Simulation summary

We ran r2SCAN+rVV10 on Sn/Os(0001) (single adatom) and found that its adatom–Os bond length (shortest) at the most stable site is 2.76 Å, its vertical distance above the outermost atom of the clean surface, at the minimum-energy site is 2.22 Å, its Bader charge at the most stable site is 0.47 e, its abs(μ_spin) on the adatom (Hirshfeld, lowest site) is 0.00 μB and its hcp-site energy referenced to the fcc site is -0.115 eV.